Simulation summary

Q: What does DFT (r2SCAN) give for HoPt2Si2 (P4/nmm)?
A: The crystal density is 11.95 g/cc, the E_hull (compound itself excluded from the hull) is -58 meV/atom and the density of states at the Fermi level is 0.44 per eV per atom.

Task: estimate the DFT (r2SCAN) result for a dilute Nb solute in Ti5Al2C3 (R-3m).
Answer: solution energy of Nb -0.39 eV, solution energy of Nb at the solubility limit 0.03 eV and volume change per Nb solute atom 1.0 Å^3

Q: What does DFT (r2SCAN) give for hydroxyl topaz (Al2SiO6H2) (Pna21)?
A: The self-trapped hole (STH) binding energy is 1.052 eV and the energy of the self-trapped hole level above the valence band maximum is 2.55 eV.

Task: estimate the r²SCAN+rVV10 result for BiIn4Te2 (I41/amd).
Answer: crystal density 6.77 g/cc, E_hull (compound itself excluded from the hull) 124 meV/atom, energy of cohesion 2.73 eV/atom and density of states at the Fermi level 0.43 per eV per atom

Q: What does DFT (r2SCAN) give for Sc10Ge3Sb3 (P-62m)?
A: The calculated energy gap is 0.00 eV.

Task: estimate the r²SCAN+rVV10 result for Bi2BaLi2 (I4/mmm).
Answer: modulus of rigidity 22 GPa and elastic modulus (E) 53 GPa

Q: What does DFT (r2SCAN) give for Sn4AuRh2(10-14) (R-3m)?
A: The work function is 4.47 eV.

Q: What does HSEsol give for SnGa4Sb2Se (I-42m)?
A: The magnetic moment per atom is 0.00 Bohr magnetons per atom.